Computed values

crystal, case, functional, remark, ETS − E(neutral site) − E(free H atom) [eV]
an O vacancy near the interface of SiO2 on Si(001), "5.9 Å into the amorphous SiO2 from interface 1, total charge 0, reaction: Si-Si + a free H atom → Si• + H-Si, or a bridge of H", DFT-r2SCAN, "one path at one site in one model; more than one step, with one saddle converged; r2SCAN's zero-point terms may not suit the hybrids; not checked against measurements", 0.10
regular Si–O bond near the a-SiO2/β-Ga2O3(-201) interface, "1.7 Å into the amorphous SiO2 from interface 1, total charge 0, reaction: Si-O + a free H atom → Si• + H-O", DFT-r2SCAN, "one path at one site in one model; the bonds that change differ from those named; an end point may not be fully relaxed; a higher saddle may be missing; more than one step, with one saddle converged; not checked against measurements", 0.88